First-principles data

Crystal	Space group	Case	Theory	Result	expt.
Sc4GeTe3	Cmmm	Br substituting for Te (site 2 of 2), 1 in 12	DFT (r2SCAN)	a-axis length 8.264 angstrom; lattice constant b 11.60 angstrom; length of lattice vector c 4.062 angstrom; average distance from the impurity site to the 6 nearest atoms 2.950 angstrom; per-atom volume change ΔV/V$_{0}$ -0.618 %	-
AgZnGaTe3	Cm	-	hybrid DFT (HSE06)	a-axis length 14.60 angstrom; lattice constant b 4.367 angstrom; length of lattice vector c 6.323 angstrom; theoretical density 5.715 g/cm3; ⟨d$_{NN}$⟩ 2.650 angstrom; β angle of the conventional unit cell 115.6 °	-
LaRu2SiAs	I4mm	-	DFT (r2SCAN)	a-axis length 4.221 angstrom; length of lattice vector c 10.22 angstrom; theoretical density 8.102 g/cm3; ⟨d$_{NN}$⟩ 2.563 angstrom; shortest interatomic distance d$_{min}$ 2.367 angstrom	-
LaRuGe	P4/nmm	-	DFT-PBEsol	a-axis length 4.291 angstrom; length of lattice vector c 6.971 angstrom; theoretical density 8.090 g/cm3; ⟨d$_{NN}$⟩ 2.687 angstrom; avg. distance from La to its 10 NNs 3.182 angstrom	-
ordered PtSe$_{1.8}$Te$_{0.2}$	P3m1, no. 156	-	r2SCAN+D3(BJ)	a-axis length 3.762 angstrom; length of lattice vector c 26.10 angstrom	-
zinc tin antimonide	I-42d, no. 122	Be at the Zn position, 1 in 8	DFT (r2SCAN)	a-axis length 6.290 angstrom; length of lattice vector c 12.59 angstrom; average distance from the impurity site to the 4 nearest atoms 2.505 angstrom; per-atom volume change ΔV/V$_{0}$ -1.368 %	-
ZrIr$_{2}$Pd	P4/mmm, no. 123	-	DFT (r2SCAN)	a-axis length 3.991 angstrom; length of lattice vector c 3.918 angstrom	-
TiTaRu6	P4/mmm	Ni substituting for Ru (next to 8 Ru and 4 Ti), 1 in 24	DFT (r2SCAN)	a-axis length 3.838 angstrom; length of lattice vector c 7.722 angstrom; average distance from the impurity site to the 12 nearest atoms 2.683 angstrom; per-atom volume change ΔV/V$_{0}$ -0.596 %	-
beta-gallium selenide	P6$_{3}$/mmc, no. 194	Co at the Se position, 1 in 16	r2SCAN+D3(BJ)	a-axis length 3.737 angstrom; length of lattice vector c 15.62 angstrom; average distance from the impurity site to the 3 nearest atoms 2.470 angstrom; per-atom volume change ΔV/V$_{0}$ -3.976 %	-
titanium dioxide-II	-	La at the Ti position, 1 in 8	DFT (r2SCAN)	a-axis length 4.664 angstrom; lattice constant b 5.617 angstrom; length of lattice vector c 5.042 angstrom; average distance from the impurity site to the 6 nearest atoms 2.359 angstrom; per-atom volume change ΔV/V$_{0}$ 7.633 %	-
Ir$_{4}$Zn$_{5}$	-	thin film exposing the (110) face, about 11 Å thick ({100} on the underlying cubic axes)	DFT-PBEsol	a-axis length 3.873 angstrom; lattice constant b 11.24 angstrom; ⟨d$_{NN}$⟩ 2.576 angstrom; thickness between the outermost atoms 9.946 angstrom	-
hexagonal WSi2	P6222	-	DFT-PBEsol	a-axis length 4.576 angstrom; length of lattice vector c 6.602 angstrom	a = 4.614, c = 6.414 Å (CrSi2 type, hexagonal, 300 K)
B20 NiSi	P213	Ga substituting for Si, 12.5% Ga	DFT (r2SCAN)	a-axis length 4.477 angstrom; average distance from the impurity site to the 7 nearest atoms 2.460 angstrom; per-atom volume change ΔV/V$_{0}$ 0.853 %	-
Sn$_{3}$GeS$_{3}$Se$_{5}$	P3m1, no. 156	In at the Sn position (site 2 of 3), 1 in 12	r2SCAN+rVV10	a-axis length 3.700 angstrom; length of lattice vector c 24.53 angstrom; average distance from the impurity site to the 6 nearest atoms 2.678 angstrom; per-atom volume change ΔV/V$_{0}$ 0.019 %	-
Zr$_{3}$VTe$_{8}$	R-3m, no. 166	Sb at the Te position (next to 1 V and 2 Zr), 1 in 16	rVV10	a-axis length 7.845 angstrom; length of lattice vector c 20.88 angstrom; average distance from the impurity site to the 3 nearest atoms 2.891 angstrom; per-atom volume change ΔV/V$_{0}$ -0.608 %	-
CrAlF$_{6}$	R-3, no. 148	-	DFT (r2SCAN)	a-axis length 4.909 angstrom; length of lattice vector c 12.88 angstrom	-